First-principles data

Crystal	Space group	Case	Functional	Remark	Result
PbCuF6	P-1	-	the RPA on the spins' coupling (on r²SCAN+U's orbitals)	too small to rank the orders	RPA energy gain of ferromagnetic over antiparallel alignment 0.0 meV per magnetic atom
Rb2MnF5	P4/mmm	-	the RPA on the spins' coupling (on r²SCAN+U's orbitals)	-	RPA energy gain of ferromagnetic over antiparallel alignment -31 meV per magnetic atom; RPA superexchange coupling across one anion -15.6 meV
MnCrF5	C2/c	-	the RPA on the spins' coupling (on r²SCAN+U's orbitals)	too small to rank the orders	RPA energy gain of ferromagnetic over antiparallel alignment -2 meV per magnetic atom
TiVO4	C2221	-	the RPA on the spins' coupling (on r²SCAN+U's orbitals)	too small to rank the orders	RPA energy gain of ferromagnetic over antiparallel alignment 1 meV per magnetic atom
perovskite CaMoO3	-	-	the RPA on the spins' coupling (on r²SCAN+U's orbitals)	-	RPA energy gain of ferromagnetic over antiparallel alignment -136 meV per magnetic atom; RPA superexchange coupling across one anion -22.7 meV
Mn3GeO6	R3	u: 1.7	the RPA on the spins' coupling (on r²SCAN+U's orbitals)	-	RPA energy gain of ferromagnetic over antiparallel alignment -50 meV per magnetic atom
CuC5H6O4·H2O	P21/c	-	the RPA on the spins' coupling (on r²SCAN+U's orbitals)	-	RPA energy gain of ferromagnetic over antiparallel alignment -12 meV per magnetic atom
LiCrGe2O6	C2/c	-	the RPA on the spins' coupling (on r²SCAN+U's orbitals)	too small to rank the orders	RPA energy gain of ferromagnetic over antiparallel alignment 0.0 meV per magnetic atom